Computed values

near-interface C dangling bond with three Si back-bonds at SiO2 on both polar faces of 4H-SiC, in model 3, 0.8 Å into the 4H-SiC from interface 2, the C face, (000-1), of 4H-SiC against SiO2, total charge +1, reaction: C-H → bare C + H in a nearby bond / HISS (remark: one path at one site in one model; the bonds that change differ from those named; the same calculation in HSE06 missed its lab check) / energy of the transition state relative to the neutral passivated site alone and a hole at the valence edge of 4H-SiC 3.10 eV / energy of the final state relative to the neutral passivated site alone and a hole at the valence edge of 4H-SiC 2.13 eV